DFT results

MgSnP2 (magnesium tin phosphide) (Pna21) / an optimally tuned hybrid (PBE-based) / tuned short-range Fock exchange fraction α: 23.1 % / Wannier spread Ω of the orbital used for tuning: 2.82 Å²
orthorhombic lanthanum yttriate (Pnma) / HSE06 / calculated VBM–CBM gap: 6.3 eV
SrLuCuSe3 (strontium lutetium copper selenide) (Cmcm) / r²SCAN / D_calc: 6.54 g/cm³ / energy relative to competing phases: -31 meV per atom / cohesive energy Ec: 4.68 eV per atom
Cs2AgGdCl6 (cesium silver gadolinium chloride) (Fm-3m) / r²SCAN / magnetization M: 0.7 μB/atom